formula	case	functional	remark	log10 of the uptake rate on Cu(111) over that on SiO2 (150 °C)
clean copper (111) versus OH-terminated amorphous SiO₂ (4.1 OH/nm²)	initial uptake of HfCl4 after the inhibitor 1,3-dimethylimidazol-2-ylidene (100 Pa; a layer with a one-molecule gap in each cell wherever it stays, which leaves SiO2 with none), precursor partial pressure 10 Pa	transition-state theory on r²SCAN+rVV10 (no better than guessing on published processes)	this method missed its lab check on sticking probabilities; first steps on ideal surfaces, not a film's selectivity; one patch of a glass that a learned potential made; the slab has a lower form; this approach missed its lab check on selectivity; uptake on Cu(111) is rough; uptake on SiO2 may be too high	-0.9